Simulation summary

- RbMg₄Sb₃ (P4/mmm, No. 123): AM05 formation energy -0.43 eV/atom
- CsLiCdF₆ (P-31c, No. 163): PBEsol formation energy -1.92 eV/atom
- CdH₂F₄ (Fddd, No. 70): PBEsol formation energy -1.90 eV/atom
- TiSn₂S₆ (R-3, No. 148): LDA (remark: doubtful: it includes the strain energy of another functional's geometry) formation energy -0.87 eV/atom
- Sb₃S₄ (P6₃/m, No. 176): PBEsol formation energy -0.09 eV/atom
- Ca3Al3Sn2SbO14 (P321): r2SCAN formation energy -2.64 eV/atom
- MgCd2SSe2 (Imm2): LDA+SOC (remark: doubtful: it includes the strain energy of another functional's geometry) formation energy -0.82 eV/atom
- Nb₄ZnSnC₂ (P-6m2, No. 187): BEEF-vdW (remark: doubtful: it includes the strain energy of another functional's geometry) formation energy -0.42 eV/atom
- TaPt2 (Immm): RPA@r2SCAN formation energy -0.79 eV/atom
- BaCu₂O₃ (Cmmm, No. 65): PBEsol formation energy -1.37 eV/atom
- Y₂Sc₂InN₅ (C2, No. 5): PBEsol formation energy -1.52 eV/atom
- TaGe₂ (P4/nmm, No. 129): PBEsol formation energy -0.21 eV/atom
- Cd₂Hg₃Te₅ (R3m, No. 160): BEEF-vdW formation energy -0.20 eV/atom
- Cd₄ZnS₅ (I-4m2, No. 119): r2SCAN formation energy -0.82 eV/atom
- HfZrN2 (P-6m2), started as P-6m2: PBEsol formation energy -1.93 eV/atom
- DyIBr (P2₁/m, No. 11): r2SCAN+D3(BJ) formation energy -2.08 eV/atom
- V₂TiZr₂N₅ (R3m, No. 160): MACE-MPA-0 (machine-learned potential) formation energy -1.40 eV/atom
- SrCd2YTe4 (Imma), Imma order with 62% unlike pairs: PBEsol formation energy -0.88 eV/atom
- MoW₃S₇Te (P3m1, No. 156): HSE06+D3(BJ) (remark: doubtful: it includes the strain energy of another functional's geometry) formation energy -0.85 eV/atom
- LiIn₂AsS₂ (I-4m2, No. 119): PBEsol formation energy -0.67 eV/atom
- Sr4WSnO8 (P4/mmm): mBEEF (remark: doubtful: it includes the strain energy of another functional's geometry) formation energy -2.62 eV/atom
- Ni₃Fe (P6₃/mmc, No. 194): PET-OMat-S (machine-learned potential) formation energy -0.08 eV/atom
- MgTaPtAu (I-4m2, No. 119): LDA (remark: doubtful: it includes the strain energy of another functional's geometry) formation energy -0.51 eV/atom
- NpNi₂Si₂ (I4/mmm, No. 139): PBEsol formation energy -0.52 eV/atom
- rocksalt PbPo: TM formation energy -0.24 eV/atom
- MgBe₇S₅Se₃ (P3m1, No. 156): r2SCAN formation energy -1.12 eV/atom
- GdVO₄ (P4/nbm, No. 125): HSE06 (remark: doubtful: it includes the strain energy of another functional's geometry) formation energy -3.05 eV/atom
- MoCo₂Ni (I-4m2, No. 119): r2SCAN formation energy 0.07 eV/atom
- Ca5Li2 (C2/c): MACE-MPA-0 (machine-learned potential) (remark: doubtful) formation energy 0.03 eV/atom
- La₂Mg₅Zn₃ (C2, No. 5): optB88-vdW (remark: doubtful: it includes the strain energy of another functional's geometry) formation energy -0.08 eV/atom
- Ti₅IrGa₂ (I4/mmm, No. 139): optB88-vdW (remark: doubtful: it includes the strain energy of another functional's geometry) formation energy -0.51 eV/atom
- ScZrNO₂ (I2₁2₁2₁, No. 24): PBEsol (remark: doubtful: two programs disagree under PBEsol) formation energy -2.77 eV/atom